Computed values

C15 LuFe₂; DFT-r2SCAN; μ_spin(Lu): 0.48 μ_B
hexagonal close-packed Lu; optB88-vdW; μ_spin(Lu): 0.00 μ_B